First-principles data

Within SevenNet-l3i5 (machine-learned potential), titanium vanadium carbide (TiVC) (space group I41md) (remark: doubtful: it relaxed to a cell whose proportions differ from the given one's by over 8%; without LO-TO splitting) is found to have a top zone-centre optical mode of 753 cm⁻¹.
Ga5PN2Sb2 (space group R3m) was studied in r²SCAN, where its density ρ equals 5.509 g/cm^3, its ⟨dNN⟩ equals 2.186 angstrom, its a equals 3.768 angstrom, its unit-cell edge length c equals 47.88 angstrom and its mean distance between the nitrogen site and the 4 closest atoms equals 2.150 angstrom.
Within WC, intermetallic Pd2Cu2Zn (space group I4/mmm) (with the lattice vectors of Pd2Au2Zn) is found to have a mean density of states in a window of roughly ±0.2 eV centred on EF of 0.329 states/eV per atom.
Within r²SCAN, BaHfS3 (space group R-3c) (remark: doubtful) is found to have a directional harmonic mean hole mass ⟨1/mh*⟩⁻¹ of 0.371 m_0.